{"formula": "chalcopyrite CdSnAs2", "sg": "I-42d", "case": "Li substituting for Sn, 1 in 8", "xc": "DFT-r2SCAN", "unit-cell parameter a [Å]": 6.102, "unit-cell edge length c [Å]": 12.02, "⟨dNN⟩ (dopant site, 4-fold coordination) [Å]": 2.515, "volume change per atom [%]": -1.483}
{"formula": "La3RhIn3Si2", "sg": "P31m", "xc": "DFT-r2SCAN", "unit-cell parameter a [Å]": 7.471, "unit-cell edge length c [Å]": 4.504}
{"formula": "ordered Ga0.625Al0.375P", "sg": "Cm, No. 8", "case": "Ge(P) (site 4 of 8), 1 of 16 replaced", "xc": "DFT-r2SCAN", "unit-cell parameter a [Å]": 25.54, "b [Å]": 3.870, "unit-cell edge length c [Å]": 6.683, "⟨dNN⟩ (dopant site, 4-fold coordination) [Å]": 2.436, "volume change per atom [%]": 0.917}
{"formula": "MgPb3S3Se", "sg": "R3m, No. 160", "case": "As(Se), 1 of 4 replaced", "xc": "DFT-r2SCAN", "unit-cell parameter a [Å]": 4.087, "unit-cell edge length c [Å]": 41.14, "⟨dNN⟩ (dopant site, 6-fold coordination) [Å]": 2.951, "volume change per atom [%]": -0.866}